Computed values

- In3/Ag(111), most favorable lying-down configuration: r²SCAN+rVV10 minimum intra-cluster In-In bond length 2.99 angstrom, d_min to surface Ag 2.81 angstrom, sum of the Bader charges of the cluster atoms 0.72 e, Σm_Hirshfeld over the cluster atoms (spin only) 0.0 μ_B, adhesion energy of the cluster to the support, without cluster relaxation energy (positive = attractive) 5.01 eV
- In_4 on clean C54 TiSi2(001), most stable three-dimensional or standing geometry: r²SCAN+rVV10 (remark: the thin slab distorts; the surface is metastable, as it has a lower form) minimum intra-cluster In-In bond length 2.87 angstrom, d_min to surface Si 2.64 angstrom, sum of the Bader charges of the cluster atoms -0.04 e, Σm_Hirshfeld over the cluster atoms (spin only) 0.0 μ_B, adhesion energy of the cluster to the support, without cluster relaxation energy (positive = attractive) 5.75 eV